## TaRhCu in Ama2
DFT-r2SCAN results
volume-normalised absorption cross-section of a small spherical particle in water over 400–700 nm: 7.7 μm²/μm³
volume-normalised absorption cross-section of a small spherical particle in water over 700–1350 nm: 4.5 μm²/μm³

## MgPd<sub>15</sub>Bi<sub>4</sub> in P4/mmm
DFT-r2SCAN results
volume-normalised absorption cross-section of a small spherical particle in water over 400–700 nm: 12 μm²/μm³
volume-normalised absorption cross-section of a small spherical particle in water over 700–1350 nm: 3.5 μm²/μm³

## Ti<sub>3</sub>V<sub>2</sub>B<sub>6</sub> in Cmmm
DFT-r2SCAN results
volume-normalised absorption cross-section of a small spherical particle in water over 400–700 nm: 11 μm²/μm³
volume-normalised absorption cross-section of a small spherical particle in water over 700–1350 nm: 5.5 μm²/μm³

## La3Cu11 in Immm
DFT-r2SCAN results
volume-normalised absorption cross-section of a small spherical particle in water over 400–700 nm: 20 μm²/μm³
volume-normalised absorption cross-section of a small spherical particle in water over 700–1350 nm: 4.8 μm²/μm³

## SrRh<sub>2</sub>Ge<sub>2</sub> in I4/mmm
DFT-r2SCAN results
volume-normalised absorption cross-section of a small spherical particle in water over 400–700 nm: 17 μm²/μm³
volume-normalised absorption cross-section of a small spherical particle in water over 700–1350 nm: 6.8 μm²/μm³

## La<sub>2</sub>ScAu<sub>4</sub>Al<sub>3</sub> in P-4m2
DFT-r2SCAN results
volume-normalised absorption cross-section of a small spherical particle in water over 400–700 nm: 22 μm²/μm³
volume-normalised absorption cross-section of a small spherical particle in water over 700–1350 nm: 6.2 μm²/μm³

## PaCu<sub>4</sub>Si<sub>3</sub> in P4/mmm
DFT-r2SCAN results
volume-normalised absorption cross-section of a small spherical particle in water over 400–700 nm: 17 μm²/μm³
volume-normalised absorption cross-section of a small spherical particle in water over 700–1350 nm: 4.6 μm²/μm³

## Sc5Ga2Sn2 in Cmce
DFT-r2SCAN results
volume-normalised absorption cross-section of a small spherical particle in water over 400–700 nm: 19 μm²/μm³
volume-normalised absorption cross-section of a small spherical particle in water over 700–1350 nm: 5.7 μm²/μm³

## BaPt<sub>2</sub>AlSn in P2<sub>1</sub>/m
DFT-r2SCAN results
volume-normalised absorption cross-section of a small spherical particle in water over 400–700 nm: 27 μm²/μm³
volume-normalised absorption cross-section of a small spherical particle in water over 700–1350 nm: 5.5 μm²/μm³

## YCoP in P6<sub>3</sub>/mmc
DFT-r2SCAN results
volume-normalised absorption cross-section of a small spherical particle in water over 400–700 nm: 30 μm²/μm³
volume-normalised absorption cross-section of a small spherical particle in water over 700–1350 nm: 5.7 μm²/μm³

## Cu<sub>3</sub>Ag<sub>3</sub>Zn<sub>2</sub> in Amm2
DFT-r2SCAN results
volume-normalised absorption cross-section of a small spherical particle in water over 400–700 nm: 26 μm²/μm³
volume-normalised absorption cross-section of a small spherical particle in water over 700–1350 nm: 1.2 μm²/μm³

## SmScGe in I4/mmm
DFT-r2SCAN results
volume-normalised absorption cross-section of a small spherical particle in water over 400–700 nm: 16 μm²/μm³
volume-normalised absorption cross-section of a small spherical particle in water over 700–1350 nm: 4.5 μm²/μm³